With HSE06 at r2SCAN's lattice, we obtain for La on Zr's site next to Si on Zr's site in monoclinic ZrO2 in P21/c (charge -1, C1 symmetry, local vibrational mode: the highest of 3, mainly a stretch of O-Si) (remark: its lab check passed, but had no case like this) a mode frequency (harmonic) of 958 cm-1.
Calculations on an In atom (bonded to 4 O; 3.53 Å from the defect) at an O vacancy holding two H (charge +2; as one H on metal and a hydroxyl; the missing O was bonded to 1 In, 1 Ga and 2 Zn; nearest metals Ga at 1.9 Å, Zn at 2.0 Å, In at 2.6 Å, Ga at 3.3 Å and Zn at 3.5 Å) in In-Ga-Zn oxide (amorphous, 1:1:4 metal atomic ratio) with DFT-r2SCAN (remark: such values missed their lab check, which had only other elements; a learned potential made the glass; the structure isn't a minimum in HSE06) yield a ¹¹⁵In quadrupolar coupling constant C_Q of -174 MHz and a η$_Q$ of 0.41.
With r2SCAN molecular dynamics, we obtain for one impact of a neutral 25 eV Ar atom on amorphous SiO$_2$ covered with Si-CH$_3$ at 4.1 per 100 Å² (incidence angle 0° from the normal, closest approach of the incident line 0.98 Å to H 1.2 Å up and 1.54 Å to H 1.4 Å up from the top, substrate temperature 0 K, depths taken below the uppermost host atom, with negative values above it) (remark: the total energy wasn't well conserved; one trajectory, not a mean; a learned potential made the glass) a kinetic energy (KE) of the bombarding particle after 1.2 fs of 25.00 eV, a kinetic energy (KE) of the bombarding particle after 7.1 fs of 24.78 eV, a kinetic energy (KE) of the bombarding particle after 13.1 fs of 23.31 eV, a kinetic energy (KE) of the bombarding particle after 19.4 fs of 19.35 eV, a kinetic energy (KE) of the bombarding particle after 26.3 fs of 14.64 eV and a kinetic energy (KE) of the bombarding particle after 34.9 fs of 10.04 eV.
Calculations on a bilayer of WSiGeN4 (N-Ge-N-W-N-Si-N from the bottom) on MoSi2N4 midway between AbBcBbA BcCaCcB and AbBcBbA CaAbAaC stacking (stacking listed bottom to top, anions in uppercase, layers strained to a common in-plane lattice constant) with optB86b-vdW (remark: not checked against measurements) yield an E − E(AbBcBbA BcCaCcB) of 14.63 meV per unit cell, a vdW gap d$_{vdW}$ (atomic plane to atomic plane) of 3.018 Å and an electrostatic potential of the top vacuum region relative to the bottom one of 552.3 mV.
Calculations on cation-anion co-doped ZrO$_2$ (Al on 6.25% of metal sites, Cl on 3.12% of anion sites) in the antipolar orthorhombic Pbca phase (unstressed, disorder represented by a single Zr$_{30}$Al$_2$O$_{62}$Cl$_2$ quasirandom cell) with r2SCAN+rVV10 (remark: not checked against measurements) yield a shortest pseudocubic lattice parameter of 5.025 Å, an intermediate-length cell edge in the pseudocubic setting of 5.099 Å and a pseudocubic long-axis length of 5.285 Å.
With DFT-r2SCAN, we obtain for NbN in Fm-3m (in uniaxial strain normal to (111), lateral lattice held) (remark: in r2SCAN the structure is unstable, or nearly so, even before it's strained) a volume strain ε$_V$ in tension at ε = 54% of 54.0 %, a volume strain ε$_V$ in tension at ε = 57% of 57.0 % and a volume strain ε$_V$ in tension at ε = 60% of 60.0 %.
Calculations on an O atom (bonded to 3 In at 2.11 Å) in amorphous In2O3 (defect-free, quenched sample 6) with LAK on r2SCAN geometries (remark: such values missed their lab check; a learned potential made the glass) yield a ¹⁷O C_Q of 5.52 MHz.
With HSE06 on r2SCAN geometries, we obtain for an O atom (bonded to 1 In and 2 Ga; 2.88 Å from the defect) at an O vacancy (charge +2; the missing O was bonded to 1 In, 1 Ga and 1 Zn; nearest metals Ga at 2.0 Å, Zn at 2.3 Å, In at 2.8 Å, Ga at 3.1 Å and Zn at 3.1 Å) in In-Ga-Zn oxide (amorphous, 1:4:1 metal atomic ratio) (remark: such values missed their lab check; a learned potential made the glass; includes a lasting rearrangement of the glass) a ¹⁷O C_Q of 5.90 MHz.
Calculations on the gas-phase oxidative addition Ir(CH2CHCH2)(CO)3 + CH3CH2I → Ir(CH2CHCH2)(C2H5)I(CO)3 with ωB97X-D3(BJ) yield a C···I separation in the product after cleavage of this bond of 3.44 Å, a Mayer bond order between the formerly bonded C and I atoms in the product of 0.03, an Ir–C internuclear separation for the product's new bond of 2.15 Å, a Mayer bond order (MBO) of the newly formed Ir–C bond in the product of 0.79, an Ir–I internuclear separation for the product's new bond of 2.71 Å and a Mayer bond order (MBO) of the newly formed Ir–I bond in the product of 0.67.
With DFT-r2SCAN, we obtain for an O atom (neighbours Ga at 1.85 Å (which has 3 O), Zn at 2.00 Å (4 O), Zn at 2.02 Å (4 O), Zn at 2.30 Å (4 O); 2.56 Å from the defect) at an O vacancy holding one H (charge +1; as H on metal; the missing O was bonded to 1 Ga and 3 Zn; nearest metals Ga at 1.7 Å, Zn at 2.0 Å, Zn at 2.3 Å, Zn at 2.4 Å and Zn at 3.4 Å) in amorphous GaZnO_x (Ga/Zn = 1/5) (remark: such values missed their lab check; a learned potential made the glass) a ¹⁷O C_Q of -3.14 MHz and a η$_Q$ of 0.60.
Calculations on water-induced Si–Ge bond scission in aqueous SiF$_3$-Ge(GeH$_3$)$_3$ (a molecular model of SiGe) (3 additional explicit water molecules, pure water, associative mechanism) with r2SCAN-D4/SMD//B3LYP-D4 (remark: this method missed its lab check; the change with temperature is unreliable; ωB97M-V's barriers for Ge and SiGe are far above those from measured etch rates) yield a log10 of the Eyring rate constant per bond (s⁻¹) in pure water at 80 °C of 1.9 and a log10 of the Eyring rate constant per bond (s⁻¹) in pure water at 160 °C of 2.3.
Calculations on Ru(dmbd)(CO)3 adsorbed on Ru(10-15) precovered with 5.9 CO per nm² (1.69 nm² cell, dmbd: 2,3-dimethylbutadiene) with r2SCAN+rVV10//rev-vdW-DF2 (remark: the same calculation in rev-vdW-DF2 missed its lab check on clean surfaces) yield an adsorption energy, with more negative values meaning stronger binding of -5.19 eV.